Computed values

A titanium-on-hafnium substitution neighboring a vacancy on the oxygen sublattice in o-HfO₂ (space group #29) (charge -2, spin 1, on the O site with 4 Hf at a mean 2.18 Å, about C1 symmetry, nucleus: Hf with 6 O at 2.06 to 2.32 Å, 3.32 Å from the atom with the most spin) was studied in DFT-HSE06 (remark: the electron may be partly the host's own), where its Voronoi atomic spin population ρ equals 0.026 electrons and its d-projected spin magnetization within the atom's PAW sphere equals 0.016 electrons.

Si on C's site next to interstitial C in 4H-SiC (space group P63mc) (4H polytype, charge +1, spin 1/2, on the quasi-cubic site of C, about Cs symmetry, nucleus: Si with 3 C at 1.85 to 1.87 Å and 1 Si at 2.18 Å, 2.93 Å from the atom with the most spin, mean of 2 alike) was studied in PBEsol on HSE06 geometries (remark: this charge is never the stable one), where its Voronoi atomic spin population ρ equals 0.046 electrons.

A nitrogen-on-oxygen substitution neighboring a strontium-on-hafnium substitution in HfZrO₄ (space group #7) (polar orthorhombic phase, Hf and Zr in alternate (001) planes, charge +2, spin 1/2, on the O site with 2 Hf and 1 Zr at a mean 2.11 Å, about C1 symmetry, nucleus: Hf with 7 O at 2.01 to 2.35 Å and 1 N at 2.65 Å, 2.65 Å from the atom with the most spin) was studied in DD-PBE0 on HSE06 geometries, where its Voronoi atomic spin population ρ equals 0.001 electrons.

Within r2SCAN on HSE06 geometries, a substitutional indium atom neighboring a substitutional sulfur atom in Si (charge 0, spin 1/2, about C3v symmetry, nucleus: Si with 4 Si at 2.35 to 2.36 Å, 3.86 Å from the atom with the most spin, mean of 3 alike) (remark: probably depends on the cell's size) is found to have a Voronoi atomic spin population ρ of 0.009 electrons.